* cubic double perovskite Cs2AgCrBr6: r2SCAN+U+rVV10 ΔHf -1.35 eV atom⁻¹
* TaNi2Se2S in P2_1/m: r2SCAN+rVV10 ΔHf -0.66 eV atom⁻¹
* LiPtF6 in P-31c: r2SCAN ΔHf -1.88 eV atom⁻¹
* Ba4Bi3O11 in Amm2: r2SCAN ΔHf -1.93 eV atom⁻¹
* Hf2SnB in P6_3/mmc: r2SCAN ΔHf -0.64 eV atom⁻¹
* Ba4SbAsO in Cmcm: r2SCAN+rVV10 ΔHf -1.80 eV atom⁻¹
* BaCa2LaCu in P4/mmm: r2SCAN ΔHf 0.03 eV atom⁻¹
* La2IrCu in P4/mmm: r2SCAN ΔHf -0.41 eV atom⁻¹
* RhPtIn2 in P4/mmm: r2SCAN ΔHf -0.49 eV atom⁻¹
* Ba4Ga4Al in P4_2/n: r2SCAN ΔHf -0.38 eV atom⁻¹
* CaLa5Te6 in C2/m: r2SCAN+rVV10 ΔHf -1.84 eV atom⁻¹
* Hf2Zr4C3Sb3 in C2/c: r2SCAN ΔHf -0.88 eV atom⁻¹